Calculated properties

Calculations on N3Y4 (No. 12) (rich: N) with r2SCAN meta-GGA yield a γ (most stable face and termination, N-rich limit) of 1.31 J m-2.
Calculations on La2TaN3 (C2/c) with r2SCAN meta-GGA yield a γ (most stable face and termination, N-rich limit) of 0.75 J m-2 and a WF of the most easily formed facet in its most stable termination at the nitrogen-rich chemical potential limit of 2.37 eV.
With r2SCAN meta-GGA, we obtain for Hf3BN2 (Cmcm) (rich: N) a γ (most stable face and termination, N-rich limit) of 1.44 J m-2 and a WF of the most easily formed facet in its most stable termination at the nitrogen-rich chemical potential limit of 1.83 eV.
With r2SCAN meta-GGA, we obtain for InN2Ti3 (No. 194) a γ (most stable face and termination, N-rich limit) of 1.58 J m-2 and a WF of the most easily formed facet in its most stable termination at the nitrogen-rich chemical potential limit of 3.55 eV.
Calculations on NSiTi3 (No. 63) with r2SCAN meta-GGA yield a γ (most stable face and termination, N-rich limit) of 1.88 J m-2 and a WF of the most easily formed facet in its most stable termination at the nitrogen-rich chemical potential limit of 4.05 eV.
With r2SCAN meta-GGA, we obtain for MgN4Ti3 (No. 65) a γ (most stable face and termination, N-rich limit) of 1.20 J m-2 and a WF of the most easily formed facet in its most stable termination at the nitrogen-rich chemical potential limit of 2.71 eV.
Calculations on N4Sc3Ti2 (No. 12) with r2SCAN meta-GGA yield a γ (most stable face and termination, N-rich limit) of 1.47 J m-2 and a WF of the most easily formed facet in its most stable termination at the nitrogen-rich chemical potential limit of 2.86 eV.
With r2SCAN meta-GGA, we obtain for HgTi3N2 (P63/mmc) a γ (most stable face and termination, N-rich limit) of 1.71 J m-2 and a WF of the most easily formed facet in its most stable termination at the nitrogen-rich chemical potential limit of 3.75 eV.